{"compound": "IrH(PF₃)₃* dissociation to Ir(PF₃)₃* + H* at the (111) surface of iridium", "method": "rev-vdW-DF2", "remark": "this method puts whole depositions too far uphill", "ΔE_rxn (species adsorbed separately) [eV]": -0.27}
{"compound": "one Cr atom on free-standing monolayer 1T-PtSe2 with two Se vacancies, one in each face and as close as they can be", "method": "r²SCAN+rVV10", "remark": "this method missed its lab check; may not be converged", "energy at the penetration transition state, referenced to the free atom [eV]": -3.22, "ETS for penetration vs. bulk Cr [eV]": 0.53, "energy at the through-sheet saddle point with respect to an adatom on the defect-free sheet [eV]": -1.54}
{"compound": "amorphous Al2O3 with 7.2 OH per nm²", "system": "reaction CHO2* + H* → H2 + CO2* at a full inhibitor layer of HCOOH (bound by HCOOH + OH* → CHO2* + H2O; 4.5 per nm²), 1.11 nm² cell", "method": "HSE06-D3(BJ)//r²SCAN+rVV10", "remark": "r2SCAN+rVV10 missed its lab check on layers' densities and losses; a product that is written as adsorbed lies loose; one patch of a glass that a learned potential made; other bonds change too; the gaseous product is hardly bound there; the initial surface has a lower form; the slab has a lower form", "ΔE_rxn (adsorbed products) [eV]": 1.15}
{"compound": "Mo self-adatom on Mo(110) with 25 at.% Ta in the outermost layer", "method": "r²SCAN+rVV10", "remark": "this method missed its lab check on metal adatoms; the added element's arrangement is assumed", "adatom adsorption energy, E_ads = E(slab+atom) − E(slab) − E(atom) [eV]": -4.869}